DFT results

an SnS-type monolayer of GeSe, relaxed from a polar start | r2SCAN meta-GGA (remark: not checked against measurements) | lattice parameter in the armchair direction: 4.753 angstrom | lattice constant along the zigzag direction: 3.753 angstrom | separation of the two outermost atomic planes: 2.61 angstrom | ferroelectric displacement of the metal atoms in the armchair direction: 0.648 angstrom | in-plane 2D electric polarization: 513 pC/m | effective charge from the dipole moment per metal atom divided by its polar displacement: 4.4 e
clean Cu(111), C atom (bonded to H and 2 C; one of 4 alike) of intact adsorbed benzotriazole, coverage 1.14 × 10¹⁴ cm⁻² | r2SCAN ΔSCF on r2SCAN+rVV10 geometries (remark: its lab check passed, but had no case like this) | C 1s BE (vs. EF, one-point calibration to experiment): 284.51 eV
indium and niobium co-doped Hf0.5Zr0.5O2, antipolar orthorhombic phase (Pbca), at 12.5% and 12.5% of cation sites, respectively, no applied stress, one SQS realization with cell contents Hf12Zr12In4Nb4O64 | r2SCAN+rVV10 | cell volume divided by the number of cation sites: 33.09 Å^3
the gas-phase ligand exchange Ti(N(CH3)2)4 + AlH3 → TiH(N(CH3)2)3 + AlH2(N(CH3)2) | r2SCAN-D4//ωB97X-D3(BJ) (remark: not checked against measurements) | ΔrH(298 K): -1.5 kJ mol⁻¹
glassy Ga2O3, O atom (bonded to 3 Ga at 1.82 to 1.99 Å), melt-quench model no. 2, without defects | r2SCAN with semicore states (remark: such values missed their lab check; a learned potential made the glass) | ¹⁷O quadrupole coupling constant (C_Q): 5.07 MHz
Al-terminated fluorite PtAl2(111) with a flat, clean surface, cut with its top layer 0.85 Å above the next (Pt) layer, primitive surface cell | r2SCAN meta-GGA (remark: not checked against measurements) | interband reflection probability of electrons: 0.33
gaseous MoO(NH2), name: amidooxomolybdenum | ωB97X-D3(BJ) | Hirshfeld charge on Mo: 0.54 e | Hirshfeld charge on O: -0.39 e | Hirshfeld fragment charge of the amide (NH2) ligand: -0.15 e | net Hirshfeld spin population at the Mo site: 2.89 | net Hirshfeld spin population at the O site: 0.04 | Hirshfeld spin population of the amido group: 0.07
amorphous 1:1:4 indium-gallium-zinc oxide, In atom (neighbours O at 2.07, 2.12, 2.13, 2.16 and 2.29 Å; nearest metal Zn at 3.11 Å; 5.38 Å from the defect) at an O vacancy holding one H (charge 0; as H on metal; the missing O was bonded to 2 Ga and 2 Zn; nearest metals Zn at 1.4 Å, Ga at 1.9 Å, Ga at 2.3 Å, Zn at 2.6 Å and Zn at 3.0 Å) | r2SCAN meta-GGA (remark: not checked against measurements; a learned potential made the glass; this method's Ga and In couplings were 30 to 70% too small in two measured radicals; the isotropic part lacks core polarization; this form is never the stable one in HSE06) | Fermi contact term for ¹¹⁵In: -36.3 MHz | ¹¹⁵In A-tensor principal value (smallest by absolute value): -34.9 MHz | A_mid(¹¹⁵In) (hyperfine principal value of intermediate magnitude): -35.2 MHz | ¹¹⁵In A-tensor principal value (largest by absolute value): -38.7 MHz
amorphous Ga-Zn oxide (Ga:Zn = 2:1), H atom (neighbours Ga at 1.69 Å (which has 4 O), Ga at 1.76 Å (5 O); nearest O at 2.45 and 2.46 Å) at interstitial H (charge -1; as H on metal; nearest metals Ga at 1.7 Å, Ga at 1.8 Å, Ga at 3.2 Å, Ga at 3.3 Å and Ga at 3.6 Å) | HSE06 on r2SCAN geometries (remark: such values missed their lab check, which had only other elements; a learned potential made the glass; usually not the lowest form at this charge; includes a lasting rearrangement of the glass) | ²H quadrupole coupling constant C_Q: 0.056 MHz | EFG asymmetry parameter η: 0.62
Ru(0001), with a full layer of H in fcc hollows, surface Ru atom (bonded to 4 H and 9 Ru; 0.1 Å above the adsorbate-free surface's top heavy atom) beside reacted Cl2 (split into 2 × Cl (on Ru)), coverage 0.99 per nm² | PBEsol ΔSCF on r2SCAN+rVV10 geometries (remark: other products may be lower) | Ru 3d5/2 BE (vs. EF, one-point calibration to experiment): 279.90 eV | ruthenium 3d5/2 core-electron binding energy shift (ΔCEBE) from the same level in the substrate: -0.09 eV
8-formula-unit anatase TiO2 cell containing 2 substitutional Y_Ti and 2 interstitial H_i, most stable of the configurations tested, unstressed, P1 space group | DD-PBE0 on r2SCAN+rVV10 geometries (remark: not checked against measurements; the anatase cell is partly reconstructed) | calculated electronic band gap: 4.27 eV
reaction Ti(N(CH3)2)3(Cp)* → Ti(cyclo[CCHCHCHCH])(N(CH3)2)3* + H* on Al-terminated γ-TiAl(110) | harmonic transition-state theory on RPBE//rev-vdW-DF2 (remark: may include the slab's own magnetism; the reactant is unbound in this method, so this means little) | base-10 logarithm of the forward reaction rate constant in s⁻¹ at 200 °C: -4.0 | base-10 logarithm of the forward reaction rate constant in s⁻¹ at 300 °C: -1.2 | base-10 logarithm of the forward reaction rate constant in s⁻¹ at 400 °C: 0.9
perovskite-type SrHfO3 with 1 Mg on the Hf sublattice and 1 vacancy on the O sublattice per 8 formula units, most stable configuration found, fully relaxed, P1 symmetry, pseudocubic a ≤ b ≤ c, clamped single-domain values at 0 K | DFT-LDA (remark: the same calculation in r2SCAN+rVV10 missed its lab check) | mean static dielectric constant ε0: 24.4 | εs along a: 27.0 | zero-frequency dielectric constant for E ∥ b: 23.2 | εc(0): 23.1
pair of bare Ru(0001) and, as its reference, amorphous SiO2 with 4.1 OH/nm², initial uptake of (1-ethyl-1,4-cyclohexadiene)(ethylbenzene)ruthenium after the inhibitor trimethoxy(propyl)silane (100 Pa; a layer with a one-molecule gap in each cell wherever it stays), partial pressure of the precursor: 10 Pa | transition-state theory on rev-vdW-DF2//r2SCAN+rVV10 (no better than guessing on published processes) (remark: this method missed its lab check on sticking probabilities; first steps on ideal surfaces, not a film's selectivity; one patch of a glass that a learned potential made; the limits are for a further step that takes 1 s or no time; the reference surface relaxed to a lower form; the slab has a lower form; this approach missed its lab check on selectivity; uptake on Ru(0001) may be too high; uptake on SiO2 is rough) | lower bound on log10(r_uptake on Ru(0001) / r_uptake on SiO2) at 150 °C: 0.5 | lower bound on log10(r_uptake on Ru(0001) / r_uptake on SiO2) at 250 °C: 1.4 | lower bound on log10(r_uptake on Ru(0001) / r_uptake on SiO2) at 350 °C: 1.9 | log10(uptake rate on Ru(0001) / uptake rate on SiO2) at 150 °C, upper limit: 6.6 | log10(uptake rate on Ru(0001) / uptake rate on SiO2) at 250 °C, upper limit: 9.2 | log10(uptake rate on Ru(0001) / uptake rate on SiO2) at 350 °C, upper limit: 9.1
sinoite (disilicon dinitride oxide), Al_i defect | DD-RSH-CAM (remark: a lower state may be missing; this method missed its lab check on levels) | PL FWHM (300 K, electron capture, initial charge +2): 0.83 eV
monoclinic hafnium dioxide in P21/c, B_i defect, charge 0, spin 1/2, about C1 symmetry, nucleus: Hf with 7 O at 2.04 to 2.24 Å, 3.22 Å from the atom with the most spin | HSE06 hybrid DFT (remark: this charge is never the stable one) | Voronoi spin population of the atom: 0.011 electrons | site-projected net spin of s character (PAW sphere): 0.001 electrons | atomic p spin population ρp (PAW sphere): 0.001 electrons | d-orbital spin population in the atom's PAW sphere: 0.010 electrons